Simulation summary

| Compound | Symmetry | Case | Method | Remark | Heat of formation [eV atom⁻¹] | experimental value |
|---|---|---|---|---|---|---|
| SrVI4 | C2/m | - | r2SCAN+U+rVV10 | - | -1.31 | - |
| Nb2C | Pnma | - | r2SCAN | - | -0.59 | Nb2C (β): formation enthalpy -195 kJ/mol, or -0.67359 eV/atom (298.15 K) |
| Cd0.743Ge0.257Te | F-43m | randomly mixed alloy | r2SCAN+rVV10 | The cell didn't keep the structure that is given, since its atoms moved up to 1.1 Å from their sites, so its values are those of a distorted form | -0.31 | - |
| Sc5As4Te | Immm | - | r2SCAN | - | -1.55 | - |
| Mg2SnBr6 | P-31m | - | r2SCAN+rVV10 | - | -1.38 | - |
| (In0.25Dy0.75)2O3 | Ia-3 | randomly mixed alloy | r2SCAN | - | -3.37 | - |
| Ba2LaNb0.5Bi0.5O6 | C2/m | randomly mixed alloy | r2SCAN | - | -2.95 | - |
| CuAsO4 | C2/m | - | r2SCAN+rVV10 | - | -0.94 | - |
| (Y0.375In0.625)2O3 | Ia-3 | randomly mixed alloy | r2SCAN | - | -2.58 | - |
| Sc5Si2.25Sn0.75 | P63/mcm | randomly mixed alloy | r2SCAN | - | -0.78 | - |
| Cd0.625Rh0.375Se | P63mc | random alloy | r2SCAN+rVV10 | The cell didn't keep the structure that is given, since its atoms moved up to 0.9 Å from their sites, so its values are those of a distorted form | -0.39 | - |
| Sc2S2BrCl | Pmm2 | - | r2SCAN+rVV10 | - | -2.23 | - |
| Mg3Sb2 | P-3m1 | - | r2SCAN+rVV10 | - | -0.49 | formation enthalpy -68.1 kcal/mol, or -0.591 eV/atom |
| C3H4CuN3S | P21/c | - | r2SCAN+rVV10 | - | -0.02 | - |
| SrIrSi | P4/nmm | - | r2SCAN+rVV10 | - | -0.80 | - |
| BiFeO3 | R3m | - | r2SCAN+U | - | -1.51 | - |
| ZnAl1.5Ga0.5O4 | Fd-3m | random alloy | r2SCAN | - | -2.67 | - |
| Ag2F5 | P-1 | - | r2SCAN | - | -1.25 | - |
| Ba2NbO4 | I4/mmm | - | r2SCAN | - | -3.02 | - |
| Gd2Si0.5Ge0.5O5 | P21/c | randomly mixed alloy | r2SCAN | - | -3.33 | - |
| (Ga0.625Co0.375)2O3 | C2/m | randomly mixed alloy | r2SCAN | - | -1.73 | - |
| Sr4Ti4O11 | Amm2 | - | r2SCAN+U | - | -3.31 | - |
| Pd0.25Ir0.75Si | Pnma | randomly mixed alloy | r2SCAN | - | -0.72 | - |
| Ba3TiSn2O9 | P-3m1 | - | r2SCAN | - | -2.78 | - |